First-principles data

r2SCAN meta-GGA predicts that N at the Σ5 (001) twist grain boundary in fcc Rh (one solute atom per 0.72 nm²) (remark: this method missed its lab check) has a solute trapping energy at the most stable trap site relative to an interstitial site in bulk Rh, negative if trapped of -1.03 eV.